GaF₃(011̄2) with a single GaF₃ unit added, ligand transfer F* + SiCl2(CH3)2 → Cl* + SiFCl(CH3)2, which hands Cl to the added Ga atom (originally bonded to 6 F), surface unit cell of 2.01 nm² | r2SCAN+rVV10 (remark: the product has a lower form) | d(Cl–Ga) of the new bond in the product: 2.41 Å